Rb2PoBr6 in I4/m by PBEsol → Debye temperature from elastic constants 96.12 K
CaSc$_2$SnO$_6$ in No. 146 by r2SCAN → Debye temperature from elastic constants 578.6 K
YScCu in No. 107 by PBEsol → Debye temperature from elastic constants 296.7 K
In$_2$GaAuO$_6$ in No. 2 by HSE06 → Debye temperature from elastic constants 422.9 K
Y$_2$SiTe in No. 123 by HSE06 → Debye temperature from elastic constants 301.4 K
Li2CuPS4 in I-4 by LDA → Debye temperature from elastic constants 349.7 K
TiSi$_5$C$_6$ in No. 156 by PBEsol → Debye temperature from elastic constants 847.5 K
MgSc$_2$Au in No. 225 by PBEsol → Debye temperature from elastic constants 279.2 K
TaTiCN in No. 31 by PBEsol → Debye temperature from elastic constants 597.9 K
CaLa2Cu in P4mm by PBEsol → Debye temperature from elastic constants 203.5 K
Sr$_2$AlAsO$_6$ in No. 225 by HSE06 → Debye temperature from elastic constants 712.7 K
Fr$_6$Te$_2$SeS in No. 143 by PET-MAD-S 1.6 (machine-learned potential) → Debye temperature from elastic constants 80.58 K